Calculated properties

In3Se2S [Cm], +3% biaxial strain in the (001) plane by PBE+D3(BJ) => cell parameter a 21.30 Å, b-axis lattice constant 4.106 Å, lattice parameter c 8.375 Å, theoretical density 5.052 g cm⁻³, ⟨d_NN⟩ 2.627 Å, shortest In–neighbor distance in the first coordination shell 2.567 Å